First-principles data

crystal & symmetry & functional & remark & mixing enthalpy with respect to Cmmm Na$_{2}$GeBr$_{4}$ and Cmmm Na$_{2}$GeCl$_{4}$ [meV atom⁻¹] \\
\hline
Na$_{2}$GeBr$_{3}$Cl & Amm2, no. 38 & DFT-LDA & doubtful: the cell and its end members may not have kept one structure & 7.289 \\
Na$_{2}$GeBr$_{2}$Cl$_{2}$ & Cmmm, no. 65 & DFT-LDA & doubtful: the cell and its end members may not have kept one structure & -12.53 \\